DFT results

* RbHgBiCl6 in P312, trigonal: DFT-PBEsol mean electronic dielectric constant ε∞ 3.265, directionally averaged long-wavelength refractive index 1.807, birefringence (ne − no) -0.212
* Cu2HgBrCl2I in P1, triclinic: hybrid DFT (HSE06) computed band gap Eg 1.78 eV
* AuGa2AlSb4 in C2/m, monoclinic: DFT-PBEsol density of electronic states g(E) within roughly 0.2 eV on either side of the Fermi level 0.484 states/eV per atom, Hill shear modulus 13.16 GPa, Hill-averaged Young's modulus 36.89 GPa, ν_VRH 0.401, isotropic aggregate VP 3.261 km s⁻¹, transverse acoustic velocity vT in polycrystalline form 1.324 km s⁻¹
* NaCu3O2 in P2: MACE-MPA-0 (machine-learned potential) volume per atom 14.7 Å3/atom
* NiRu3 in C2/m, monoclinic: DFT-PBEsol volume per atom 12.7 Å3/atom
* Ba4Li3AgSb4 in Imm2, orthorhombic: hybrid DFT (HSE06) computed band gap Eg 1.05 eV
* ZrAgPdAl in F-43m, cubic: DFT (r2SCAN) volume per atom 17.2 Å3/atom
* NaClF6 in R-3: DFT (r2SCAN) formation energy per atom -1.17 eV per atom
* ZnSiSe3 in R-3, rhombohedral: DFT (LDA) (remark: doubtful: it relaxed to a cell whose proportions differ from the given one's by over 8%) lowest optical phonon frequency at Γ (imaginary shown as negative) 36.87 1/cm
* HfTiMoCu in P4mm, tetragonal: DFT (r2SCAN) lowest optical phonon frequency at Γ (imaginary shown as negative) 104.2 1/cm
* AgAlTe2 in Pmn21, orthorhombic: DFT (LDA) density of electronic states g(E) within roughly 0.2 eV on either side of the Fermi level 0.035 states/eV per atom
* In2Ga3As3Sb2 in R3m, rhombohedral: DFT-PBEsol volume per atom 27.2 Å3/atom
* HfV3Si2C2 in P3m1: hybrid DFT (HSE06) density of electronic states g(E) within roughly 0.2 eV on either side of the Fermi level 0.351 states/eV per atom
* Sr2IrRuFe2Pb4 in C222, orthorhombic: DFT-PBEsol net spin moment 0.47 μB per atom
* K2YSbTe4 in P2/m, monoclinic: DFT (r2SCAN) lowest optical phonon frequency at Γ (imaginary shown as negative) 43.34 1/cm, mean electronic dielectric constant ε∞ 8.220, directionally averaged long-wavelength refractive index 2.867
* Ba2SrCaSe4 in P2/m: DFT-PBEsol formation energy per atom -2.04 eV per atom